Task: estimate the hybrid DFT (HSE06) result for Al1 Co1 Mn2 [#216] (uniaxial strain ε = +0.5% along [001]).
Answer: theoretical electronic band gap 0.00 eV

Q: What does DFT (r2SCAN) give for Mg3HgO4 [Cmmm]?
A: The theoretical electronic band gap is 1.21 eV.

Q: What does DFT (r2SCAN) give for Br1 Cl1 Cu1 Li4 N1 [#44] (-1% (010) biaxial strain)?
A: The theoretical electronic band gap is 1.41 eV.

Q: What does DFT (PBEsol) give for half-Heusler TiPtGe [#216] (at 15 gigapascals)?
A: The theoretical electronic band gap is 0.94 eV.

Task: estimate the hybrid DFT (HSE06) result for Ag2 Pb1 Si1 Te4 [#121].
Answer: theoretical electronic band gap 0.83 eV

Q: What does hybrid DFT (HSE06) give for MoPt5 [P-62m]?
A: The theoretical electronic band gap is 0.00 eV.

Task: estimate the hybrid DFT (HSE06) result for SrLu2O4 [Fd-3m].
Answer: theoretical electronic band gap 4.91 eV

Q: What does HSE12s give for Au1 Ca2 Pt1 [#225]?
A: The theoretical electronic band gap is 0.00 eV.

Q: What does OFR2 give for Ti2WRh [P4/mmm]?
A: The theoretical electronic band gap is 0.00 eV.

Task: estimate the hybrid DFT (HSE06) result for gamma′-Fe4N.
Answer: theoretical electronic band gap 0.00 eV

Task: estimate the PBEsol+DMFT result for Cd2 Cl5 I1 Mn1 [#8].
Answer: theoretical electronic band gap 3.33 eV

Q: What does optB88-vdW give for ScAuTe3 [Cmc21]?
A: The theoretical electronic band gap is 0.00 eV.

Q: What does hybrid DFT (HSE06) give for Hg1 Mg2 Te4 Zn1 [#115]?
A: The theoretical electronic band gap is 1.81 eV.

Q: What does r2SCAN+rVV10 give for Re3 Se4 Te2 [#164]?
A: The theoretical electronic band gap is 0.00 eV.

Task: estimate the r2SCANh result for Cs1 K1 Se1 [#216] (at the lattice parameters of CsKS).
Answer: theoretical electronic band gap 2.89 eV

Task: estimate the rev-vdW-DF2 result for Se2 Sn3 Te4 [#164].
Answer: theoretical electronic band gap 0.00 eV